Computed values

r2SCAN run on rhombohedral YIn3GaN5 (R3m, No. 160), lattice parameters set to ScIn3GaN5 values (remark: without LO-TO splitting) finished: highest zone-center phonon = 711 cm⁻¹
r2SCAN+rVV10 run on cubic Pd2AgZn (Fm-3m, No. 225) finished: computed band gap = 0.00 eV
B1WC run on tetragonal CaAl2Te4 (I422, No. 97) finished: computed band gap = 2.20 eV
PET-OMat-S (machine-learned potential) run on trigonal ordered ZnS0.5Te0.5 (P3m1, No. 156), (11-20)-plane biaxial strain: +1.2% finished: energy relative to the unstrained cell = 2.093 meV/atom, mean in-plane stress, positive in tension = 1.137 GPa